DFT results

Calculations on TiVCr4 [F-43m] with HSE06 yield a volume of 12.5 Å³ per atom. With PBEsol, we obtain for Ca2MgPAs [Cmc21] a volume of 23.9 Å³ per atom.